DFT results

low-density amorphous InGaZnO₄ (5.53 g/cm³), In atom (neighbours O at 2.07, 2.08, 2.16 and 2.17 Å; nearest metal Zn at 3.09 Å; 1.92 Å from the defect) at an O vacancy (charge +1; the missing O was bonded to 2 In and 1 Ga; nearest metals Ga at 1.9 Å, In at 1.9 Å, In at 2.5 Å, Zn at 3.2 Å and In at 3.5 Å) / HSE06 on r2SCAN geometries (remark: not checked against measurements; a learned potential made the glass; this method's Ga and In couplings were 30 to 70% too small in two measured radicals; the isotropic part lacks core polarization; this form is never the stable one in HSE06) / isotropic hyperfine interaction with the indium-115 nucleus: 996 MHz / ¹¹⁵In HFCC (smallest-magnitude principal component): 937 MHz / intermediate-magnitude principal value of the ¹¹⁵In hyperfine tensor: 941 MHz / ¹¹⁵In HFCC (largest-magnitude principal component): 1112 MHz
amorphous Si₃N₄ film surface with NH₂ and NH site densities of 4.3 and 4.3 nm⁻², respectively, reaction N-[C3H7Cl2Si]* + Hf(NMe2)4 → N-Hf(NMe2)3* + [C3H7Cl2Si]NMe2 (Hf(NMe2)4 = tetrakis(dimethylamido)hafnium) at a full inhibitor layer of trichloro(propyl)silane (bound by Si(nPr)Cl3 + H* → SiC3H7Cl2* + HCl; 2.6 per nm²), less one molecule per cell,, 1.16 nm² surface unit cell / ωB97M-V//r2SCAN+rVV10 (remark: not checked against measurements; a higher saddle may lie on the way; from a constrained structure, not a true saddle; its edge-sharing tetrahedra may be unusually reactive; one patch of a glass that a learned potential made; the slab has a lower form) / ETS − E(separated reactants): 1.68 eV / Ea from the adsorbed state: 2.40 eV
Ca–Kr pair (neutral atoms, isolated), ΔE = E_pair − ΣE_atom, lowest electronic state identified / scalar-relativistic MP2 (remark: not checked against measurements) / interaction energy at a separation of 0.9 Å: 207.5 eV / interaction energy at a separation of 1 Å: 140.1 eV / interaction energy at a separation of 1.2 Å: 69.46 eV / interaction energy at a separation of 1.3 Å: 49.29 eV / interaction energy at a separation of 1.4 Å: 35.27 eV / interaction energy at a separation of 1.5 Å: 25.39 eV
GaAs (No. 216), ordered alloy with P on 1 of 8 As sites, neutral Ga₈As₇P supercell, space group F4̄3m, uniaxial tension along [111], all other stress components relaxed / r²SCAN / d(Ga–P) of the most stretched bond at tensile strain ε = 0%: 2.397 angstrom / d(Ga–P) of the most stretched bond at tensile strain ε = 1%: 2.413 angstrom / d(Ga–P) of the most stretched bond at tensile strain ε = 2.5%: 2.438 angstrom / d(Ga–P) of the most stretched bond at tensile strain ε = 5%: 2.486 angstrom / d(Ga–P) of the most stretched bond at tensile strain ε = 7.5%: 2.543 angstrom / d(Ga–P) of the most stretched bond at tensile strain ε = 10%: 2.609 angstrom
pristine (100) surface of TiN, reaction MoOCl4 → MoOCl3* + Cl*, 1.16 nm² surface unit cell / optB88-vdW//r2SCAN+rVV10 (remark: r2SCAN+rVV10 missed its lab check on barriers; other bonds change too) / ETS − E(separated reactants): -4.76 eV
gas-phase protolysis Rh(cod)Cp + HI → Rh(cod)I + CpH, cod: 1,5-cyclooctadiene / PBE0-D3(BJ)//ωB97X-D3(BJ) (remark: the same calculation in ωB97M-V missed its lab check on activation energies; the saddle lies below the separated products) / enthalpy barrier at 298 K with respect to the free reactants on the singlet potential energy surface: 30.1 kJ/mol
alpha-GaN, Na_Ga, charge -1, spin 1/2, about Cs symmetry, nucleus: Ga with 4 N at 1.94 to 1.96 Å, 3.44 Å from the atom with the most spin, mean of 2 alike / DD-PBE0 on HSE06 geometries (remark: the isotropic part lacks core polarization) / isotropic hyperfine parameter a(⁶⁹Ga): -4.94 MHz / Ga-69 dipolar hyperfine constant A_dip (A∥ = A_iso + 2A_dip): 0.41 MHz
aqueous [Al(C6H6NO6)(H2O)2], octahedral, singlet, ligand bound by 1 amine N and 3 carboxyl O; ligand, in any protonation state: nitrilotriacetate / B3LYP-D4/C-PCM with 12 explicit outer waters / mean coordination bond length ⟨Al–O(carboxyl)⟩: 1.890 angstrom / average Al–N(amine) bond length: 2.112 angstrom / mean Al–O(water) bond distance: 1.873 angstrom / number of solute–H···OH₂ hydrogen bonds to the outer waters: 4 / hydrogen-bond number NHB (donor: outer waters, acceptor: solute): 5
bare, unpassivated (110) NiAl, surface Al atom (bonded to 6 Ni and 2 Al, and to N of the adsorbate; 0.2 Å above the adsorbate-free surface's top heavy atom) beside intact adsorbed NH3, adsorbed at an areal density of 1.08/nm² / RPBE ΔSCF on r2SCAN+rVV10 geometries (remark: its lab check passed, but had no case like this) / Al 2p3/2 relative binding energy (substrate line set to zero): 0.36 eV
SiIOH adsorbed on Si-terminated tetragonal WSi2(112) / rev-vdW-DF2 / q_ads (Bader): -0.02 e / Δφ on adsorption at 1.24 nm² per adsorbate: -0.11 eV / highest-frequency harmonic mode of the adsorbate: 3693 cm-1
BH₃ adsorbed on Ru(0001) precovered with 1 ML H in fcc hollows, molecular adsorbate, areal density 0.99 nm⁻² / RPBE (remark: not checked against measurements; a bond of the surface opens) / adsorption energy E_ads, with ½ E(B₂H₆) as the adsorbate reference: -0.06 eV
V–Tl pair (neutral atoms, isolated), best candidate found for the electronic ground state / scalar-relativistic r2SCAN / HOMO energy at 2.2 Å: -3.41 eV / HOMO energy at 2.4 Å: -3.30 eV
beta-Ga₂O₃ (No. 12), Ag_Ga, Ga site with O coordination number 6 and average bond distance 2.00 Å, supercell moment 1 μB for charge -1, 0 μB for charge -2 / HSE06 (remark: the host also self-traps holes; such barriers missed their lab check, and real ones can be far lower) / Marcus barrier for hole capture in charge state -2: 0.87 eV
Ge(111), with one H on each top Ge atom, etch step (*Ge)SiHF2 + HCl(g) → *GeH + SiHClF2(g) (HCl breaking the last Si-Ge back bond), 1.25 nm² cell / transition-state theory on r2SCAN+rVV10 (remark: this method missed its lab check on barriers) / log base 10 of the number of barrier crossings per second per open site from the gas at 25 °C and 1 Torr: -14.7 / log base 10 of the number of barrier crossings per second per open site from the gas at 250 °C and 1 Torr: -7.5 / log base 10 of the number of barrier crossings per second per open site from the gas at 600 °C and 1 Torr: -3.5 / log base 10 of the per-second reaction rate constant of the adsorbed species at 25 °C: -8.3 / log base 10 of the per-second reaction rate constant of the adsorbed species at 250 °C: 0.0
4-layer stack of InSe in AbbA BccB CaaC AbbA stacking, stacking read from the bottom up, capitals denote anions, electrostatically doped in a symmetric double-gate geometry, carrier temperature 300 K, ions clamped / LDA (remark: not checked against measurements) / fraction of free carriers localised on layer 3 from the bottom at an electron concentration of 1×10¹³ cm⁻²: 0.27 / fraction of free carriers localised on layer 4 from the bottom at an electron concentration of 1×10¹³ cm⁻²: 0.24 / fraction of free carriers localised on layer 1 from the bottom at an electron concentration of 3×10¹³ cm⁻²: 0.25 / fraction of free carriers localised on layer 2 from the bottom at an electron concentration of 3×10¹³ cm⁻²: 0.25 / fraction of free carriers localised on layer 3 from the bottom at an electron concentration of 3×10¹³ cm⁻²: 0.25 / fraction of free carriers localised on layer 4 from the bottom at an electron concentration of 3×10¹³ cm⁻²: 0.26
gas-phase ion-pair formation e⁻ + BBr3(PMe3) → BBr2(PMe3)⁺ + Br⁻ + e⁻ / PBE0-D3(BJ)//ωB97X-D3(BJ) (remark: not checked against measurements) / 0 K thermochemical limit for the reaction: 6.13 eV
gas-phase reaction TeMe(NH2) → TeMe + NH2 / a collision-limit estimate on ωB97M(2)//PBE0-D3(BJ) (remark: not checked against measurements; spin-orbit coupling is treated only roughly) / log10 of an upper bound on the high-pressure rate constant in s⁻¹ at 200 °C: -7.1 / log10 of an upper bound on the high-pressure rate constant in s⁻¹ at 300 °C: -2.8 / log10 of an upper bound on the high-pressure rate constant in s⁻¹ at 400 °C: 0.2
polar orthorhombic (Pca21) ZrO2 with Sc on 6.25% of the cation sites and compensating vacancies on 1.56% of the O sites, (111) film at 0% biaxial strain, one quasi-random Zr30Sc2O63 cell / r2SCAN+rVV10 / effective coordination number of Sc: 6.2 / average bond length lav of Sc: 2.139 angstrom / effective coordination number of Zr: 6.7 / average bond length lav of Zr: 2.143 angstrom / effective coordination number of O: 3.4 / average bond length lav of O: 2.142 angstrom
AlMe2Cl adsorbed on bare 4H-SiC(11-20), molecular adsorbate, areal density 0.93 nm⁻² / r2SCAN+rVV10 / surface distortion energy: 0.70 eV / deformation energy of the adsorbate: 2.30 eV / adsorbate-surface interaction energy relative to the deformed fragments: -6.44 eV / nonlocal vdW term of the adsorption energy: -0.45 eV
interstitial F in non-crystalline In-Ga oxide of metal ratio In:Ga = 1:5, site occupied as fluoride at defect charge -1, F bound 1.98 Å from Ga and 2.23 Å from In, electron chemical potential at the CBM, ½F₂ reference state / HSE06 (relaxed in HSE06) (remark: a learned potential made the glass; not checked against measurements; one site in one model) / formation energy in charge state -1: -3.06 eV
C2H6 adsorbed on Cu(111) / rev-vdW-DF2 (remark: this method missed its lab check on binding energies) / harmonic Gibbs free energy of adsorption at 10 Pa and 200 °C: 0.71 eV / harmonic Gibbs free energy of adsorption at 10 Pa and 300 °C: 0.89 eV / harmonic Gibbs free energy of adsorption at 10 Pa and 400 °C: 1.07 eV
interstitial H near the interface of SiO2 on Si0.5Ge0.5(001) strained to Si, 8.4 Å into the Si0.5Ge0.5 from interface 1, bonded to 1 Ge + 1 Si at charge +1, bonded to 1 Si at charge -1 / r²SCAN (remark: one site in one model; the same calculation in HSE06 missed its lab check) / (+1/-1) charge transition level above the VBM of Si₀.₅Ge₀.₅: 0.04 eV
Si on Hf's site in a stack of monoclinic HfO₂(010) between TiN(001) electrodes with 7.5 more O per nm², 7-fold O-coordinated site in m-HfO₂, 3.4 Å from the electrode's outermost plane at interface 1, 9.4×10¹³ cm⁻² / HSE06 (remark: one site in one model; the defect moves or rebonds away from this site; includes a wider rearrangement of the stack; a hybrid's energy for a metal is a doubtful reference; not checked against measurements) / formation energy at the electrode Fermi level, referenced to Si and hcp Hf: 3.56 eV
aqueous conversion of [Ge(C2O4)(OH)2(H2O)2] (octahedral, singlet, ligand bound by 2 carboxyl O) to [Ge(C2O4)(OH)2(H2O)] (trigonal bipyramidal, singlet, ligand bound by 2 carboxyl O), balanced by liquid water; ligand, in any protonation state: oxalate / r2SCAN-D4/SMD//B3LYP-D4 with no outer waters (remark: not checked against measurements) / change in standard Gibbs free energy at 25 °C: -8.1 kJ/mol
magnesium- and titanium-codoped wurtzite GaN, with 16.7% and 16.7% of cation sites occupied, respectively, (0001) thin film under 0% biaxial strain, one quasirandom Ga₃₂Mg₈Ti₈N₄₈ supercell / r2SCAN+rVV10 / V/N_cation: 23.37 Å^3 / c/a lattice parameter ratio: 1.603 / mean wurtzite internal parameter u: 0.3807 / σ∥ (mean in-plane stress, tensile positive): 0.0 GPa
Ta (No. 229), uniaxial strain εzz, z ⊥ (100), εxx = εyy = εxy = 0 / RPBE / true stress at 18% tensile strain: 26.0 GPa
Al₃Ta (No. 139), Taᵢ, D0_22 structure / RPBE + dilute-defect thermodynamics (remark: not checked against measurements; a host atom left its site as it relaxed; may not be converged with the cell's size) / low-T effective defect formation energy, E_f^eff, for the on-stoichiometry crystal: 5.04 eV
HBr on Mo(110) bearing a (2×1) half layer of O at threefold sites, coverage 0.89 per nm², reacted: split into Br (on Mo) and H (on Mo), 1 Br-H bond opened / r2SCAN+rVV10 / adsorbate Bader charge (all original atoms): -0.85 e / adsorbate-induced work-function shift, Δφ: 0.02 eV
Rh₂P (No. 225) / r2SCAN + SOC (remark: not checked against measurements) / specific Sharvin conductance, (001) plane: 0.798 ×10¹⁵ S/m² / specific Sharvin conductance, (110) plane: 0.767 ×10¹⁵ S/m² / specific Sharvin conductance, (111) plane: 0.779 ×10¹⁵ S/m² / ballistic conductance per area, mean over all planes: 0.778 ×10¹⁵ S/m²
bromine-terminated Si(001)-2×1 surface, reaction H(g) + Br* → HBr(g) (abstraction by a radical) at a surface Si atom, surface cell area 2.36 nm² / HSE06-D3(BJ)//r2SCAN+rVV10 (remark: not checked against measurements) / energy of adsorption before reaction, with negative values for bound states: -0.03 eV / reaction energy with both reactants and products at infinite separation: -0.24 eV / energy of reaction from isolated reactants to adsorbed products, before any product desorbs: -0.59 eV / desorption energy of the gas-phase product: 0.34 eV
polycrystalline fluorite NiSi2 interconnect line with a 0.5 nm nonconducting liner, aspect ratio 2, 295 K, diffuse walls, grain length = line width / r2SCAN + a Boltzmann-Landauer line model (remark: not checked against measurements; some of the line model's inputs missed their lab checks; the comparison may favor copper; the grain boundaries' resistance may not be converged) / resistance ratio to a Cu line with a 2 nm liner in a 10 nm wide trench: 3.52 / resistance ratio to a Cu line with a 2 nm liner in a 20 nm wide trench: 5.41 / resistance ratio to a Cu line with a 2 nm liner in a 50 nm wide trench: 6.54
CaNiN (No. 131) / HSE06 (remark: not checked against measurements; this method has a lower state, which isn't used) / spin-summed Fermi surface area: 22.2 Å⁻² / mean Fermi velocity vF: 5.87 ×10⁵ m/s / density of states at the Fermi level: 0.347 states/(eV atom)